Calculated properties

compound & system & functional & quadrupole coupling eQVzz/h of ⁶⁹Ga [MHz] & net spin on the atom (in its Voronoi cell) [electrons] \\
\hline
hexagonal GaN & O_N-Fe_Ga complex, charge +1, spin 5/2, about Cs symmetry, nucleus: Ga with 4 N at 1.94 to 1.96 Å, 3.18 Å from the atom with the most spin, mean of 2 alike & r²SCAN on HSE06 geometries & 6.57 & 0.011 \\